Calculated properties

WC predicts that Mg2Rh4AlSi [P4/mmm] has a density of electronic states g(E) within roughly 0.2 eV on either side of the Fermi level of 0.181 states/eV per atom. MS0 gives MgSc3O [Pm-3m] a density of electronic states g(E) within roughly 0.2 eV on either side of the Fermi level of 0.533 states/eV per atom. DFT (LDA) gives TaMo2TiSi4 [Pmm2] a density of electronic states g(E) within roughly 0.2 eV on either side of the Fermi level of 0.489 states/eV per atom. vdW-DF-cx predicts that TaVMg2N4 [P2/m] has a density of electronic states g(E) within roughly 0.2 eV on either side of the Fermi level of 0.353 states/eV per atom, a spin polarisation near the Fermi level of 48.95 % and a maximum local spin moment of 1.169 Bohr magnetons. mBEEF gives PbSi5C2 [Amm2] a density of electronic states g(E) within roughly 0.2 eV on either side of the Fermi level of 0.192 states/eV per atom. DFT (LDA) gives MoMnFeAl [P4mm] a density of electronic states g(E) within roughly 0.2 eV on either side of the Fermi level of 0.448 states/eV per atom and a ⟨v_F⟩ of 2.626 10⁵ m/s. r2SCAN+D3(BJ) predicts that TiWS2Se2 [P-6m2] (in the WNbS2Se2 lattice) has a density of electronic states g(E) within roughly 0.2 eV on either side of the Fermi level of 0.153 states/eV per atom. DFT-PBEsol gives AgY2ScC [P4/mmm] (on the lattice of MgY2ScC) a density of electronic states g(E) within roughly 0.2 eV on either side of the Fermi level of 1.135 states/eV per atom. LDA (VWN) predicts that Sc2O [P63mc] (in the Sc2N lattice) has a density of electronic states g(E) within roughly 0.2 eV on either side of the Fermi level of 0.892 states/eV per atom. DFT-PBEsol gives SnGdN [P4/nmm] (at 2 GPa) a density of electronic states g(E) within roughly 0.2 eV on either side of the Fermi level of 0.478 states/eV per atom, a spin polarisation near the Fermi level of 17.80 % and a maximum local spin moment of 6.741 Bohr magnetons. AM05 gives NiTiGe [P-6m2] a density of electronic states g(E) within roughly 0.2 eV on either side of the Fermi level of 0.690 states/eV per atom and a ⟨v_F⟩ of 2.915 10⁵ m/s. DFT-PBEsol predicts that LaSc2Ni [P4/mmm] has a density of electronic states g(E) within roughly 0.2 eV on either side of the Fermi level of 1.100 states/eV per atom, a ⟨v_F⟩ of 3.118 10⁵ m/s, a G_VRH of 30.76 GPa, a Young's modulus (Voigt–Reuss–Hill average) of 78.69 GPa, an elastic modulus C11 of 117.3 GPa and an elastic modulus C12 of 38.95 GPa. DFT-r2SCAN predicts that NiRu [R-3m] has a density of electronic states g(E) within roughly 0.2 eV on either side of the Fermi level of 1.212 states/eV per atom and a ⟨v_F⟩ of 3.990 10⁵ m/s. DFT-r2SCAN gives Ti2ZnGa [P4/mmm] a density of electronic states g(E) within roughly 0.2 eV on either side of the Fermi level of 0.828 states/eV per atom, a ⟨v_F⟩ of 3.212 10⁵ m/s, an orientationally averaged unscreened plasma frequency of 4.285 eV, a ħω_p,ab of 4.637 eV, an intraband plasma energy for polarisation parallel to the c axis of 3.475 eV and an orientation-averaged ρλ product of 10.35 10⁻¹⁶ Ω m². DFT (LDA) gives Ir2Mn [Cmmm] (+3.6% strain applied along the [010] axis) a density of electronic states g(E) within roughly 0.2 eV on either side of the Fermi level of 1.067 states/eV per atom, a spin polarisation near the Fermi level of 0.65 % and a maximum local spin moment of 1.373 Bohr magnetons. DFT-PBEsol gives LiRh3Ca2 [R-3m] a density of electronic states g(E) within roughly 0.2 eV on either side of the Fermi level of 0.875 states/eV per atom, a spin polarisation near the Fermi level of -30.55 %, a G_VRH of 31.94 GPa, a Young's modulus (Voigt–Reuss–Hill average) of 86.22 GPa, an elastic modulus C11 of 173.6 GPa and an elastic modulus C12 of 117.2 GPa.